Calculated properties

Calculations on the (11-24) surface of BaCuSb (barium copper antimonide) (space group P63/mmc) with r²SCAN yield a specific surface energy of 0.63 J m⁻².
With r²SCAN, we obtain for the (110) ordered Mg0.75Zn0.25Te surface (space group I-42m) a specific surface energy of 0.36 J m⁻².
With r²SCAN, we obtain for the (21-30) surface of Hf9Mo4Si (space group P63/mmc) a specific surface energy of 2.29 J m⁻².
With r²SCAN, we obtain for the (110) surface of MgHgZn2Se4 (magnesium mercury zinc selenide) (space group I-42m) a specific surface energy of 0.38 J m⁻².
With r²SCAN, we obtain for the (001) surface of KTa2Nb2O6 (space group P4/mmm) a specific surface energy of 0.97 J m⁻².
With r²SCAN, we obtain for the (100) intermetallic NiRuGa2 surface (space group P4/mmm) (NM calculation) a specific surface energy of 1.57 J m⁻².
Calculations on the (01-15) surface of ErTi2Fe9 (space group R-3m) with r²SCAN yield a specific surface energy of 2.39 J m⁻².
With r²SCAN, we obtain for the (31-1) ordered Hg0.5Cd0.5O surface (space group C2/m) a specific surface energy of 0.56 J m⁻².